Simulation summary

| Crystal | System | Method | Remark | Alloy formation energy referenced to the corresponding ZrTe₂ and ZrSe₂ sheets [meV atom⁻¹] |
|---|---|---|---|---|
| ordered ZrTe₀.₅Se₁.₅ | two-dimensional crystal | PET-MAD-S 1.6 (machine-learned potential) | doubtful: the cell and its end members may not have kept one structure | 3.236 |